{"compound": "cubic FeMo4S8", "space_group": "F-43m, #216", "method": "WC", "density of states within about 0.4 eV of the Fermi energy [states/eV per atom]": 0.631, "spin polarization ratio near the Fermi energy [%]": -13.23, "maximum site-projected spin moment [μB]": 3.316}
{"compound": "CoPtNi2Si4", "space_group": "P21/m", "system": "-1.6% biaxial strain in the (001) plane", "method": "LDA (VWN)", "density of states within about 0.4 eV of the Fermi energy [states/eV per atom]": 0.313}